DFT results

We ran DFT (r2SCAN) on ScAg₂Zn intermetallic in #225 and found that its V/N is 17.4 A^3/atom. When SnHf₂S₄Se₂ in #156 is calculated with r2SCAN+rVV10, the V/N is 23.6 A^3/atom.